RPBE//rev-vdW-DF2 run on HCO adsorbate on the Ru(101̄5) slab with a pre-existing adlayer of 1.8 Cp rings/nm², in-plane cell area 1.69 nm² (remark: the same calculation in rev-vdW-DF2 missed its lab check on clean surfaces; the clean surface's cell may differ in width) finished: change in adsorbate binding energy from the clean surface (positive = weakened, negative = strengthened) = 0.18 eV
HSE run on Si vacancy defect near the (111) Si/SiO₂ interface, depth 0.9 Å in Si (interface 1), 1 O + 3 Si coordination (remark: one site in one model; one charge is only metastable; includes a wider rearrangement of the stack; the carrier is trapped on other atoms nearby; its rebonding leaves an atom further out short of a bond; this method missed its lab check) finished: (-1/-2) charge transition level above the Si VBM = 1.62 eV, trap depth below the Si conduction band, -1/-2 transition = -0.49 eV, defect level (-1/-2) above EV of a-SiO₂ = 5.12 eV, energy from the -1/-2 transition level up to the amorphous SiO₂ CBM = 2.35 eV
HSE06 on r2SCAN geometries run on Si0.5Ge0.5(100)-(2×1), with one H on each dimer atom, then modified (added HCl: 3.3 per nm²), recoil ejection of H from the surface, kick along the outward normal to the H atom, which has 1 H-Ge bond to the surface and lies 2.10 Å below the highest atom, 1.22 nm² cell at 0 K (remark: not checked against measurements) finished: neutral H removal energy at frozen geometry = 3.16 eV
r2SCAN+rVV10 run on Mn_4 cluster on the clean wurtzite ZnO(101̄0) surface (remark: this method missed its lab check; reactions weren't searched for, so a lower one may exist) finished: energy difference E(surface bonds broken) − E(lowest intact form) = -0.52 eV
r2SCAN ΔSCF on r2SCAN+rVV10 geometries run on clean Ge(100)-p(2×2) with buckled dimers, surface Ge atom (bonded to 3 Ge, and to Hf of the adsorbate; 0.4 Å below the adsorbate-free surface's top heavy atom) beside the adsorbed product of the step Hf(NMe2)3* → Hf(NMe2)2* + NMe2* (earlier: Hf(NMe2)4 dissociates at its bond to NMe2), adsorbed at an areal density of 0.78/nm² (remark: its lab check passed, but had no case like this; a 3p hole stands in for the 3d one; the product may have lower forms) finished: binding energy Eb of the germanium 3d5/2 level with respect to the vacuum level of the surface without adsorbates (calibrated to one measured line) = 33.53 eV, ΔBE(Ge 3d5/2) vs. the substrate peak = -0.27 eV, initial-state contribution to the Ge 3d5/2 core-level shift relative to the substrate peak = -0.26 eV, final-state relaxation term in BE(Ge 3d5/2) − BE(substrate Ge 3d5/2) = -0.01 eV
ωB97M-V/C-PCM//B3LYP-D4 run on Si-C bond cleavage of the SiF₃-CH₂NH₂ cluster by the OH⁻ anion in aqueous solution (pristine or plasma-exposed low-k film model), 3 added explicit waters, c(etchant) = 1 mol/L, along the associative path (remark: this method missed its lab check) finished: Δ‡G at 25 °C (greatest increase from the reactants or any preceding local minimum) = 114.5 kJ/mol, base-10 logarithm of the per-bond Eyring rate in s⁻¹ at 25 °C and an etchant concentration of 1 mol L⁻¹ = -7.3
harmonic transition-state theory on optB88-vdW//rev-vdW-DF2 run on reaction Ni(iPr-amd)2* → Ni(CH3CH(CH3)NC(CH3)NC(CH3)CH3)(iPr-amd)* + H* on Al-terminated Ni2Al3(10-11), iPr-amd: N,N'-diisopropylacetamidinate (remark: the same calculation in rev-vdW-DF2 missed its lab check on barriers; the barrier may be far too high, as the path may not begin at the reactant's lowest pose) finished: log10 of the forward rate constant in s⁻¹ at 200 °C = -1.4, log10 of the forward rate constant in s⁻¹ at 300 °C = 1.1, log10 of the forward rate constant in s⁻¹ at 400 °C = 3.0, log10 of the site-normalized backward rate constant in s⁻¹ at unit coverages, 300 °C = -2.0, log10 γ at 300 °C, γ = reaction probability per gas-surface collision = 0.0
PBEsol on HSE06 geometries run on monoclinic hafnium oxide, Hg at the Hf position, charge -1, spin 1/2, about C1 symmetry, nucleus: Hf with 7 O at 2.05 to 2.26 Å, 2.08 Å from the atom with the most spin finished: atomic spin population (Voronoi partitioning) = -0.001 electrons
LAK with a full core hole on r2SCAN geometries run on amorphous In-Ga mixed oxide with a molar In-to-Ga ratio of 1:1, O atom (neighbours Ga at 1.85 Å (which has 4 O), Ga at 1.88 Å (4 O), Ga at 1.95 Å (4 O)), quenched, defect-free, sample ID 7, 1 eV broadening applied, energy calibrant: measured ZnO peak (remark: not checked against measurements; a learned potential made the glass) finished: O K-edge XAS peak cross-section (1st of 3 peaks) = 1.46 Mb, maximum cross-section σ_max of O K-edge absorption peak 2 of 3 = 0.76 Mb, O K-edge absorption cross section at the 3rd of 3 peaks = 0.38 Mb
PBEsol on rescaled r2SCAN geometries run on OsAl in Pm3̄m, cubic, isolated [110] nanowire with a diameter of 0.45 nm, made, 5-atom Al₃Os₂ repeat unit (remark: partly reconstructed from the ideal cut) finished: maximum atomic magnetic moment = 0.16 μ_B, min. on-site moment μ_min (negative if antiparallel to μ_max) = 0.01 μ_B, signed sum of atomic magnetic moments in the 5-atom cell = 0.27 μ_B
r²SCAN run on amorphous In-Ga mixed oxide with a molar In-to-Ga ratio of 2:1, Ga atom (neighbours O at 1.80, 1.88 and 1.91 Å; H at 1.74 Å; nearest metal In at 3.21 Å; 1.74 Å from the defect) at an O vacancy holding two H (charge +2; as one H on metal and a hydroxyl; the missing O was bonded to 2 In and 1 Ga; nearest metals Ga at 1.9 Å, In at 2.2 Å, In at 2.2 Å, In at 3.4 Å and In at 3.7 Å) (remark: such values missed their lab check; a learned potential made the glass) finished: gallium-71 quadrupolar coupling C_Q = -22.4 MHz, quadrupolar asymmetry parameter ηQ = 0.71
r²SCAN run on silicon-I, Fe–Zn defect pair (Feᵢ–Zn_Si), minimum-energy configuration at every charge state finished: minimum principal component of the elastic dipole tensor for q = 0 (positive = expansive) = 1.3 eV, intermediate principal elastic dipole component, charge 0 (sign convention: positive = expansive) = 2.6 eV, highest principal component of the elastic dipole tensor, P_max (charge state 0, positive for expansion of the host) = 5.1 eV
r2SCAN on HSE06 geometries run on wurtzite aluminum nitride in P6₃mc, hexagonal, Hg at the Al position, charge +1, spin 1, about Cs symmetry, nucleus: Al with 4 N at 1.87 to 1.89 Å, 1.89 Å from the atom with the most spin, mean of 2 alike (remark: the isotropic part lacks core polarization) finished: ²⁷Al isotropic hyperfine coupling constant = -11.4 MHz, axial part b of the aluminum-27 hyperfine interaction (A∥ = A_iso + 2b) = 0.33 MHz
r2SCAN-D4/SMD//B3LYP-D4 run on scission of the Sn-O linkage in Sn(OH)₃-OGa(OH)₂(H₂O), a cluster model for an oxide containing In, Ga, Zn or Sn such as IGZO or ITO, by HCl in water, 3 additional explicit water molecules, 1 M preassociated etchant, incoming ligand binds to the metal first (remark: this method missed its lab check; the metal has fewer neighbors than in many solids, so may react far more easily than its film; the metal may hold too few waters; ωB97M-V's barriers on metals are below measured ones; forms with a further bridge, which can be much lower, were left out) finished: log10 of the pseudo-first-order Eyring rate constant per bond in s⁻¹ at 25 °C and 1 mol/L preassociated etchant = 3.9
binary-encounter-Bethe (BEB) theory on G0W0 levels//ωB97X-D3(BJ) run on gaseous AsO(OH)2, name: dihydroxooxoarsenic (remark: not checked against measurements) finished: σ_ion (total, electron impact, 12 eV) = 0.108 Å², σ_ion (total, electron impact, 15 eV) = 0.784 Å², σ_ion (total, electron impact, 20 eV) = 2.49 Å², σ_ion (total, electron impact, 30 eV) = 5.19 Å², σ_ion (total, electron impact, 50 eV) = 7.79 Å², σ_ion (total, electron impact, 70 eV) = 8.61 Å²
PBEsol on r2SCAN geometries run on B atom occupying an Cu site in amorphous Cu₅₀Zr₅₀, site average (remark: not checked against measurements; a learned potential made the glass) finished: substitutional formation energy referenced to bulk B and bulk Cu = -0.21 eV
r2SCAN+rVV10 run on calcium- and tin-codoped wurtzite GaN, with 4.17% and 4.17% of cation sites occupied, respectively, 0 GPa, Ga₄₄Ca₂Sn₂N₄₈ quasirandom supercell, single configuration finished: effective coordination number of gallium = 4.0, average bond length of Ga = 1.949 Å, effective coordination number of calcium = 4.0, average bond length of Ca = 2.238 Å, effective coordination number of tin = 4.0, average bond length of Sn = 2.050 Å
HSE run on wurtzite beryllium oxide, Pb at the Be position finished: nearest-neighbor Pb-O distance (charge state -1) = 2.20 Å, lead displacement from the lattice site in the -1 charge state = 0.18 Å, nearest-neighbor Pb-O distance (charge state -2) = 2.22 Å, lead displacement from the lattice site in the -2 charge state = 0.25 Å, nearest-neighbor Pb-O distance (charge state -4) = 2.19 Å, lead displacement from the lattice site in the -4 charge state = 0.29 Å
r²SCAN run on amorphous-phase Ga₂O₃, O atom (bonded to 3 Ga at 1.83 to 1.98 Å), sample 6, generated by quenching, no defect introduced (remark: such values missed their lab check; a learned potential made the glass) finished: C_Q(¹⁷O) = 5.81 MHz, quadrupolar asymmetry parameter ηQ = 0.34
HSE06 on r2SCAN geometries run on amorphous InGaZnO_x (In/Ga/Zn molar ratio 1/3/6), Ga atom (bonded to 4 O; 3.26 Å from the defect) at an O vacancy (charge +2; the missing O was bonded to 2 Ga and 1 Zn; nearest metals Ga at 1.6 Å, Ga at 2.0 Å, Zn at 2.4 Å, Ga at 3.3 Å and Zn at 3.3 Å) (remark: such values missed their lab check; a learned potential made the glass; includes a lasting rearrangement of the glass; the sign means little, as η is near 1) finished: gallium-71 quadrupolar coupling C_Q = 16.4 MHz
r²SCAN run on rutile germanium dioxide in P4₂/mnm, tetragonal, H–N defect pair (Hᵢ–N_O), charge +1, Cs symmetry, atom: the defect's N, with 3 Ge as neighbours finished: on-site IFC along the stiffest principal axis (rest of the lattice fixed) = 29.0 eV/Å², second-largest eigenvalue of the single-atom Hessian (all other atoms frozen) = 24.2 eV/Å², smallest eigenvalue of the on-site force-constant matrix with all other atoms held fixed = 9.87 eV/Å²
HSE06 on r2SCAN geometries run on Zn₂SnO₄ (P₄₁₂₂) with Ce at 3.1×10²¹ cm⁻³ on 12.5% of Zn sites, periodic neutral impurity centers, 4 O in the first coordination shell, pristine r2SCAN lattice vectors, non-SOC calculation (remark: not checked against measurements) finished: Fermi level position with respect to the conduction band edge (EF − Ec) = 1.941 eV
rev-vdW-DF2 run on elementary step RuCl₄* → RuCl₃* + Cl* at the Al/Ru-terminated (110) surface of RuAl (remark: this method missed its lab check; it probably has a faster way to split) finished: forward barrier Ea,fwd, referenced to the adsorbed reactant = 0.51 eV, transition-state energy referenced to the vapour-phase reactant = -5.40 eV
transition-state theory on RPBE with r2SCAN+rVV10's prefactor run on Os monomer on Au(100) (remark: the same calculation in r2SCAN+rVV10 missed its lab check on barriers; the adatom is metastable, as it's lower once it enters or rearranges the surface; the prefactor is assumed, and may be tenfold off; only a scale, as the barrier is under 3 kT) finished: per-path rate constant for adatom exchange with a surface atom at 25 °C = 9.9e+11 s⁻¹, per-path rate constant for adatom exchange with a surface atom at 100 °C = 1.3e+12 s⁻¹, per-path rate constant for adatom exchange with a surface atom at 250 °C = 1.8e+12 s⁻¹, per-path rate constant for adatom exchange with a surface atom at 400 °C = 2.1e+12 s⁻¹
r2SCAN+rVV10 run on polar tetragonal (P4mm) KNbO₃(001) slab between the (001) faces of two short-circuited platinum electrodes, 16 cation planes, lower termination NbO₂, upper termination KO, face-centered cubic Pt epitaxially strained to the film, no intermixing, single domain, P away from the lower interface, planes counted from the lower interface, from which P points away (remark: not checked against measurements) finished: average atoms-in-molecules (AIM) charge per cation in cation layer 7 = 2.85 e, average atoms-in-molecules (AIM) charge per cation in cation layer 8 = 0.83 e, average atoms-in-molecules (AIM) charge per cation in cation layer 9 = 2.84 e, average atoms-in-molecules (AIM) charge per cation in cation layer 10 = 0.83 e, average atoms-in-molecules (AIM) charge per cation in cation layer 11 = 2.85 e, average atoms-in-molecules (AIM) charge per cation in cation layer 12 = 0.83 e
r2SCAN+rVV10 run on S-for-anion substituted P42/nmc ZrO₂, 1.56% of the anion sites, Zr₃₂O₆₃S cell at its equilibrium lattice parameters (remark: the tetragonal cell is distorted, and is tetragonal only on average) finished: effective coordination number of zirconium = 6.4, average bond length of Zr = 2.147 Å, effective coordination number of oxygen = 3.2, average bond length of O = 2.146 Å, effective coordination number of sulfur = 3.8, average bond length of S = 2.485 Å
PBE0-D3(BJ) on r2SCAN+rVV10 geometries run on hydrogenated amorphous silicon carbide (SiC:H) with 42% H (modelled as Si40C44H60), reaction Si-C + H2S → Si-SH + H-C of one molecule with one Si-C bond, lowest found in a search over such bonds (remark: the same calculation in r2SCAN+rVV10 missed its lab check on reaction energies; the glass is a bond-switching model) finished: E(product) − E(empty glass) − E(free molecule) = -1.21 eV
PBEsol ΔSCF on r2SCAN+rVV10 geometries run on α-cristobalite SiO2(101) with 4.9 Si-H per nm², O atom (bonded to O and Si of the surface) of adsorbed atomic O, coverage 0.61 per nm² (remark: not checked against measurements; at best metastable, as a reacted form is lower; a bond of the surface opens; less sure, as electrons probably drifted into a level that the hole pulls down) finished: ΔBE(O 1s) vs. gas-phase H₂O (reference O bonded to 2 H) = -1.15 eV
HSE run on N on O's site with added H near the interface of amorphous Al2O3 on amorphous InGa3Zn2O8, 0.2 Å into the amorphous InGa3Zn2O8 from interface 1 (remark: one site in one model; the passivant doesn't stay bonded at the defect; this method missed its lab check) finished: A_iso(14N) of the atom with the highest spin population, q = +4 = 15.7 MHz
r2SCAN+rVV10//rev-vdW-DF2 run on reaction Ti(CH3)(Cp)* → Ti(CH3)* + (Cp)* on Si/Ti-terminated Ti5Si3(0001) (remark: this method puts whole depositions too far uphill; run without spin, with rev-vdW-DF2's change with spin added; the program warned about an electronic state) finished: surface reaction energy ΔE, each adsorbate in its own cell = 0.36 eV
binary-encounter-Bethe (BEB) theory on G0W0 levels//ωB97X-D3(BJ) run on gaseous Al(OMe)3, name: trimethoxoaluminium (remark: not checked against measurements) finished: σ_ion (total, electron impact, 12 eV) = 0.392 Å², σ_ion (total, electron impact, 15 eV) = 1.77 Å², σ_ion (total, electron impact, 20 eV) = 5.29 Å², σ_ion (total, electron impact, 30 eV) = 10.7 Å², σ_ion (total, electron impact, 50 eV) = 15.6 Å², σ_ion (total, electron impact, 70 eV) = 16.9 Å²
r²SCAN run on wurtzite CdSe (P63mc) with Cl on 1.39% of the Se sites (2.4×10²⁰ cm⁻³), periodic array of neutral dopants, at the undoped r2SCAN+rVV10 lattice, no spin-orbit coupling (remark: not checked against measurements) finished: shift of the valence band maximum on doping, referenced to the host atomic cores = -0.025 eV, fraction of spectral weight preserved at the valence band edge = 98 %, Cl character at the top of the valence band = 0.1 %, shift of the conduction band minimum on doping, referenced to the host atomic cores = -0.037 eV, Bloch spectral weight of the CB edge = 99 %, Cl share of the CB edge = 0.4 %